Calculated properties

ReCl5 (I4/m) / r²SCAN+rVV10 / volume per atom: 24.3 Å^3/atom
tetragonal NaGa3P2S2 (P-4m2) / r2SCAN meta-GGA / net magnetic moment μ: 0.00 Bohr magnetons per atom
triclinic SrZnSiO4 (P1) / DFT (PBE) / net magnetic moment μ: 0.00 Bohr magnetons per atom
TlInSeS (P63mc) / HSE06 hybrid DFT / calculated E_gap: 0.61 eV
orthorhombic BaMg5Pb3 (Cmcm) / r2SCAN meta-GGA / ΔHf: -0.33 eV per atom
orthorhombic CrB3O6 (Ibam) / DFT (PBE) / density ρ: 3.60 g/cc / E_coh: 6.42 eV per atom
tetragonal PmAg4Zn2 (I4/mmm) / r2SCAN meta-GGA / density ρ: 9.09 g/cc / formation energy ΔEcp relative to the most competing phases: 28 meV per atom / D(EF): 0.51 per eV per atom
Cs3K2NaSb2 (Pmn21) / DFT (PBE) / volume per atom: 47.8 Å^3/atom
CsCaCl3 (R-3c) / r²SCAN+rVV10 / net magnetic moment μ: 0.00 Bohr magnetons per atom
HgAl2S4 (Fd-3m) / G0W0 from r²SCAN / minimum direct G0W0 band gap (r2SCAN starting point): 2.74 eV / offset of the smallest direct gap above the band gap in G0W0 starting from r2SCAN: 0.00 eV
monoclinic CrV2F6 (P2_1/c) / r²SCAN+U+rVV10 / spin polarisation of the current along its most favourable direction: 0.0 % / maximal altermagnetic spin-splitting energy: 0.00 eV / average altermagnetic (AM) splitting of opposite-spin bands: 0.000 eV / altermagnetic (AM) stabilisation energy ΔE = min(E_non-AM) − min(EAM): -3.1 meV per magnetic atom
Be2N (Fm-3m) / DFT (PBE) / ΔHf: 0.18 eV per atom